Simulation summary

compound  space group  system  theory  Seebeck coefficient calculated with AMSET at 600 K and an electron concentration of 10¹⁹ cm⁻³ [μV K⁻¹]  (S²σ)_max (n-type, T = 600 K, AMSET) [μW/(cm K²)]  maximum n-type power factor along the best axis at 600 K (AMSET) [μW/(cm K²)]  AMSET peak σS² along the most favourable axis divided by σS² along the least favourable axis at equal n-type doping and 600 K  maximum figure of merit zT under electron doping at 600 K using an assumed lattice thermal conductivity
Se2S  C2  temperature: 600, bands: hse06, carriers: electrons, doping: 19  AMSET without the carriers' screening of phonons (r2SCAN's bands fitted to HSE06's, with spin-orbit coupling)  -399  11.5  19.0  3.5  0.54
Pb2Ce2N2Se3  R-3m  temperature: 600, bands: hse06, carriers: electrons, doping: 19  AMSET without the carriers' screening of phonons (r2SCAN's bands fitted to HSE06's, with spin-orbit coupling)  -687  1.1  1.5  5.6  0.06
In2Se3  C2  temperature: 600, bands: hse06, carriers: electrons, doping: 19  AMSET without the carriers' screening of phonons (r2SCAN's bands fitted to HSE06's, with spin-orbit coupling)  -358  9.8  12.0  1.5  0.41